Computed values

Formula, System, Theory, r_min(Bi–Cu) measured from the solute [Å], Bader charge of solute Bi [e], Voronoi volume of the Bi solute [Å^3]
Bi impurity at the Σ9 (114)[1-10] symmetric tilt grain boundary in face-centered cubic Cu, "most stable solute configuration, Γ = 1/1.08 atoms/nm²", r²SCAN, 2.67, 0.17, 14.8